Calculated properties

pristine monoclinic HfO2(-111), surface O atom (bonded to 2 Hf, and to Sn of the adsorbate; 0.1 Å above the adsorbate-free surface's top heavy atom) beside the adsorbed product of the step Sn(NMe2)4 → Sn(NMe2)3* + NMe2*, at a coverage of 0.76/nm² by r²SCAN ΔSCF on r²SCAN+rVV10 geometries (remark: its lab check passed, but had no case like this; the product may have lower forms) -> core-level O 1s binding energy (from the vacuum level of the adsorbate-free surface, calibrated to one measured line) 535.56 eV, core-level O 1s binding-energy shift (relative to the substrate's own line) 0.07 eV, initial-state part of the O 1s shift (relative to the substrate's own line) -0.04 eV, final-state (screening) part of the O 1s shift (relative to the substrate's own line) 0.11 eV
bare monoclinic ZrO2(-111), surface O atom (bonded to 3 Zr, and to Ti of the adsorbate; 1.1 Å below the adsorbate-free surface's top heavy atom) beside reacted Ti(OiPr)4 (split into C9H21O3Ti (on O and Zr) and C3H7O (on Zr)), coverage 0.56 per nm² by PBEsol ΔSCF on r²SCAN+rVV10 geometries (remark: its lab check passed, but had no case like this; other products may be lower) -> core-level O 1s binding energy (from the vacuum level of the adsorbate-free surface, calibrated to one measured line) 535.35 eV, core-level O 1s binding-energy shift (relative to the substrate's own line) 0.01 eV
low (α) cristobalite SiO2(101) with 4.9 Si-H per nm², O atom (in C2H5O2; bonded to H and C; donating an H bond to O) of reacted acetic acid (turned into C2H5O2 (with H from the slab, on Si)), at a coverage of 0.61/nm² by r²SCAN ΔSCF on r²SCAN+rVV10 geometries (remark: its lab check passed, but had no case like this; other products may be lower) -> core-level O 1s binding energy (from the vacuum level of the adsorbate-free surface, calibrated to one measured line) 538.39 eV, core-level O 1s binding-energy shift (relative to the substrate's own line) 0.66 eV, initial-state part of the O 1s shift (relative to the substrate's own line) 0.17 eV, final-state (screening) part of the O 1s shift (relative to the substrate's own line) 0.49 eV
bare amorphous Al2O3, surface O atom (bonded to 3 Al; 1.3 Å below the adsorbate-free surface's top heavy atom) beside intact adsorbed MeOH, coverage 0.90 per nm² by r²SCAN ΔSCF on r²SCAN+rVV10 geometries (remark: one small patch, and a learned potential made the glass; at best metastable, as a reacted form is lower) -> core-level O 1s binding energy (from the vacuum level of the adsorbate-free surface, calibrated to one measured line) 537.42 eV, core-level O 1s binding-energy shift (relative to the substrate's own line) 0.55 eV, initial-state part of the O 1s shift (relative to the substrate's own line) 0.45 eV, final-state (screening) part of the O 1s shift (relative to the substrate's own line) 0.10 eV
clean anatase TiO2(101), surface O atom (bonded to 2 Ti, and to Ti of the adsorbate; level with the adsorbate-free surface's top heavy atom; one of 2 alike) beside intact adsorbed TiCl4, at a coverage of 0.86/nm² by PBEsol ΔSCF on r²SCAN+rVV10 geometries (remark: its lab check passed, but had no case like this) -> core-level O 1s binding energy (from the vacuum level of the adsorbate-free surface, calibrated to one measured line) 535.83 eV, core-level O 1s binding-energy shift (relative to the substrate's own line) 0.16 eV
hydroxylated (0001) slab of wurtzite ZnO (bridging OH: 5.6 nm⁻²), surface O atom (bonded to H and Zn, and to Ga of the adsorbate; 0.6 Å above the adsorbate-free surface's top heavy atom) beside the adsorbed product of the step O-H* + GaCl3 → O-GaCl2* + HCl, at a coverage of 0.92/nm² by HSE06 ΔSCF on r²SCAN+rVV10 geometries (remark: its lab check passed, but had no case like this; the slab has an unscreened polarization field; the slab's own field lowers the top's lines by roughly 0.2 eV against the substrate's; the product may have lower forms) -> core-level O 1s binding energy (from the vacuum level of the adsorbate-free surface, calibrated to one measured line) 535.51 eV, core-level O 1s binding-energy shift (relative to the substrate's own line) 2.40 eV